DFT results

With r2SCAN + spin-orbit coupling + Boltzmann transport with a constant mean free path, we obtain for bcc molybdenum (after r2SCAN structural relaxation) (remark: the same calculation in r2SCAN missed its lab check; the mean Hall coefficient's sign depends on the scattering that is assumed) an ordinary Hall coefficient for ωcτ ≪ 1 at 295 K (RH < 0 for electrons) of -0.004 ×10⁻¹⁰ m³/C.
Calculations on tetragonal BaNb4O6 [P4/mmm] (after r2SCAN structural relaxation) with r2SCAN + Boltzmann transport with a constant mean free path (remark: this method missed its lab check; the bands' parts of the mean Hall coefficient nearly cancel, so unequal scattering could change even its sign) yield a weak-field ordinary Hall coefficient at 295 K with the magnetic field along the a axis of -1.19 ×10⁻¹⁰ m³/C, a RH (ordinary, B → 0, B ∥ c, T = 295 K, negative if electron-like) of -0.118 ×10⁻¹⁰ m³/C and a 295 K ordinary Hall coeff. (low field, avg. over directions, − for electrons, + for holes) of -0.835 ×10⁻¹⁰ m³/C.
Calculations on orthorhombic TaRhSi [Pnma] (r2SCAN cell and atomic positions, with c > a > b) with r2SCAN + spin-orbit coupling + Boltzmann transport with a constant mean free path (remark: the same calculation in r2SCAN missed its lab check; the mean Hall coefficient's sign depends on the scattering that is assumed) yield a weak-field ordinary Hall coefficient at 295 K with the magnetic field along the a axis of 7.12 ×10⁻¹⁰ m³/C, an initial slope dρ_H/dB of the ordinary Hall resistivity for B ∥ b at 295 K (negative if electron-like) of 19.9 ×10⁻¹⁰ m³/C, a RH (ordinary, B → 0, B ∥ c, T = 295 K, negative if electron-like) of -6.30 ×10⁻¹⁰ m³/C and a 295 K ordinary Hall coeff. (low field, avg. over directions, − for electrons, + for holes) of 6.90 ×10⁻¹⁰ m³/C.
With r2SCAN + spin-orbit coupling + Boltzmann transport with a constant mean free path, we obtain for orthorhombic NaAuGe [Imm2] (r2SCAN-optimized geometry with lattice parameters a < b < c) (remark: the same calculation in r2SCAN missed its lab check; so anisotropic that a polycrystal's value can lie far from the mean) a weak-field ordinary Hall coefficient at 295 K with the magnetic field along the a axis of 1.90 ×10⁻¹⁰ m³/C, an initial slope dρ_H/dB of the ordinary Hall resistivity for B ∥ b at 295 K (negative if electron-like) of 1.81 ×10⁻¹⁰ m³/C, a RH (ordinary, B → 0, B ∥ c, T = 295 K, negative if electron-like) of 4.39 ×10⁻¹⁰ m³/C and a 295 K ordinary Hall coeff. (low field, avg. over directions, − for electrons, + for holes) of 2.70 ×10⁻¹⁰ m³/C.
With r2SCAN + spin-orbit coupling + Boltzmann transport with a constant mean free path, we obtain for orthorhombic Y3Ge4 [Cmcm] (r2SCAN-optimized geometry with lattice parameters a < b < c) (remark: the same calculation in r2SCAN missed its lab check) a weak-field ordinary Hall coefficient at 295 K with the magnetic field along the a axis of 2.07 ×10⁻¹⁰ m³/C, an initial slope dρ_H/dB of the ordinary Hall resistivity for B ∥ b at 295 K (negative if electron-like) of 11.8 ×10⁻¹⁰ m³/C, a RH (ordinary, B → 0, B ∥ c, T = 295 K, negative if electron-like) of 6.82 ×10⁻¹⁰ m³/C and a 295 K ordinary Hall coeff. (low field, avg. over directions, − for electrons, + for holes) of 6.89 ×10⁻¹⁰ m³/C.
With PBEsol + Boltzmann transport with a constant mean free path, we obtain for paolovite (Pd2Sn) (r2SCAN cell and atomic positions, with c > a > b) (remark: the same calculation in r2SCAN missed its lab check; a component's sign depends on the scattering that is assumed) a weak-field ordinary Hall coefficient at 295 K with the magnetic field along the a axis of -0.812 ×10⁻¹⁰ m³/C, an initial slope dρ_H/dB of the ordinary Hall resistivity for B ∥ b at 295 K (negative if electron-like) of -2.09 ×10⁻¹⁰ m³/C, a RH (ordinary, B → 0, B ∥ c, T = 295 K, negative if electron-like) of -0.207 ×10⁻¹⁰ m³/C and a 295 K ordinary Hall coeff. (low field, avg. over directions, − for electrons, + for holes) of -1.04 ×10⁻¹⁰ m³/C.
With PBEsol + Boltzmann transport with a constant relaxation time, we obtain for orthorhombic Ta5B6 [Cmmm] (r²SCAN geometry, a < c < b setting) (remark: the same calculation in r2SCAN missed its lab check on Hall coefficients for a constant mean free path) a weak-field ordinary Hall coefficient at 295 K with the magnetic field along the a axis of -5.98 ×10⁻¹⁰ m³/C, an initial slope dρ_H/dB of the ordinary Hall resistivity for B ∥ b at 295 K (negative if electron-like) of -2.70 ×10⁻¹⁰ m³/C, a RH (ordinary, B → 0, B ∥ c, T = 295 K, negative if electron-like) of -1.24 ×10⁻¹⁰ m³/C and a 295 K ordinary Hall coeff. (low field, avg. over directions, − for electrons, + for holes) of -3.31 ×10⁻¹⁰ m³/C.
With PBEsol + Boltzmann transport with a constant relaxation time, we obtain for hexagonal LaPt5 [P6/mmm] (after r2SCAN structural relaxation) (remark: the same calculation in r2SCAN missed its lab check on Hall coefficients for a constant mean free path; so anisotropic that a polycrystal's value can lie far from the mean) a weak-field ordinary Hall coefficient at 295 K with the magnetic field along the a axis of 0.607 ×10⁻¹⁰ m³/C, a RH (ordinary, B → 0, B ∥ c, T = 295 K, negative if electron-like) of 2.97 ×10⁻¹⁰ m³/C and a 295 K ordinary Hall coeff. (low field, avg. over directions, − for electrons, + for holes) of 1.39 ×10⁻¹⁰ m³/C.
Calculations on Nb4AlC3 [P63/mmc] (r2SCAN structure) with LAK + Boltzmann transport with a constant relaxation time (remark: the same calculation in r2SCAN missed its lab check on Hall coefficients for a constant mean free path; so anisotropic that a polycrystal's value can lie far from the mean) yield a weak-field ordinary Hall coefficient at 295 K with the magnetic field along the a axis of -8.06 ×10⁻¹⁰ m³/C, a RH (ordinary, B → 0, B ∥ c, T = 295 K, negative if electron-like) of -3.50 ×10⁻¹⁰ m³/C and a 295 K ordinary Hall coeff. (low field, avg. over directions, − for electrons, + for holes) of -6.54 ×10⁻¹⁰ m³/C.
With r2SCAN + Boltzmann transport with a constant mean free path, we obtain for tetragonal Pt2CuIn [P4/mmm] (after r2SCAN structural relaxation) (remark: this method missed its lab check) a weak-field ordinary Hall coefficient at 295 K with the magnetic field along the a axis of 1.57 ×10⁻¹⁰ m³/C, a RH (ordinary, B → 0, B ∥ c, T = 295 K, negative if electron-like) of 7.99 ×10⁻¹⁰ m³/C and a 295 K ordinary Hall coeff. (low field, avg. over directions, − for electrons, + for holes) of 3.71 ×10⁻¹⁰ m³/C.
Calculations on parkerite-type Rh3Bi2S2 (structure relaxed with r2SCAN, axes chosen so that a > b > c) with HSE06 + Boltzmann transport with a constant relaxation time (remark: the same calculation in r2SCAN missed its lab check on Hall coefficients for a constant mean free path; a component's sign depends on the scattering that is assumed; so anisotropic that a polycrystal's value can lie far from the mean) yield a 295 K ordinary Hall coeff. (low field, avg. over directions, − for electrons, + for holes) of 1.85 ×10⁻¹⁰ m³/C.
Calculations on hcp cesium with RPBE + Boltzmann transport with electron-phonon scattering (remark: the same calculation in r2SCAN missed its lab check on Hall coefficients for a constant mean free path) yield a weak-field ordinary Hall coefficient at 295 K with the magnetic field along the a axis of -8.17 ×10⁻¹⁰ m³/C, a RH (ordinary, B → 0, B ∥ c, T = 295 K, negative if electron-like) of -7.06 ×10⁻¹⁰ m³/C, a 295 K ordinary Hall coeff. (low field, avg. over directions, − for electrons, + for holes) of -7.80 ×10⁻¹⁰ m³/C and a Hall mobility μH limited by electron-phonon scattering (T = 295 K, from orientationally averaged quantities) of 30 cm²/(V s).
With r2SCAN + Boltzmann transport with a constant mean free path, we obtain for orthorhombic TaNi2TeSe [Pnma] (r2SCAN cell and atomic positions, with c > a > b) (remark: this method missed its lab check; without dispersion, so weakly bound layers or chains may lie too far apart; a component's sign depends on the scattering that is assumed; so anisotropic that a polycrystal's value can lie far from the mean; numerically unsure, as it hardly conducts in one direction) a weak-field ordinary Hall coefficient at 295 K with the magnetic field along the a axis of 4.46 ×10⁻¹⁰ m³/C, an initial slope dρ_H/dB of the ordinary Hall resistivity for B ∥ b at 295 K (negative if electron-like) of 0.780 ×10⁻¹⁰ m³/C, a RH (ordinary, B → 0, B ∥ c, T = 295 K, negative if electron-like) of 5.64 ×10⁻¹⁰ m³/C and a 295 K ordinary Hall coeff. (low field, avg. over directions, − for electrons, + for holes) of 3.63 ×10⁻¹⁰ m³/C.
Calculations on tetragonal zirconium silicon telluride (ZrSiTe) [P4/nmm] (after r2SCAN structural relaxation) with r2SCAN + spin-orbit coupling + Boltzmann transport with a constant mean free path (remark: the same calculation in r2SCAN missed its lab check; without dispersion, so weakly bound layers or chains may lie too far apart; so anisotropic that a polycrystal's value can lie far from the mean) yield a weak-field ordinary Hall coefficient at 295 K with the magnetic field along the a axis of -14.6 ×10⁻¹⁰ m³/C, a RH (ordinary, B → 0, B ∥ c, T = 295 K, negative if electron-like) of 1.19 ×10⁻¹⁰ m³/C and a 295 K ordinary Hall coeff. (low field, avg. over directions, − for electrons, + for holes) of -9.34 ×10⁻¹⁰ m³/C.
Calculations on tetragonal BaAg2As2 [I4/mmm] (after r2SCAN structural relaxation) with LAK + Boltzmann transport with a constant relaxation time (remark: the same calculation in r2SCAN missed its lab check on Hall coefficients for a constant mean free path; the mean Hall coefficient's sign depends on the scattering that is assumed) yield a weak-field ordinary Hall coefficient at 295 K with the magnetic field along the a axis of 27.5 ×10⁻¹⁰ m³/C, a RH (ordinary, B → 0, B ∥ c, T = 295 K, negative if electron-like) of 2.53 ×10⁻¹⁰ m³/C and a 295 K ordinary Hall coeff. (low field, avg. over directions, − for electrons, + for holes) of 19.2 ×10⁻¹⁰ m³/C.
With r2SCAN + spin-orbit coupling + Boltzmann transport with a constant relaxation time, we obtain for L21 Au2ZrIn (after r2SCAN structural relaxation) (remark: the same calculation in r2SCAN missed its lab check on Hall coefficients for a constant mean free path) an ordinary Hall coefficient for ωcτ ≪ 1 at 295 K (RH < 0 for electrons) of -4.29 ×10⁻¹⁰ m³/C.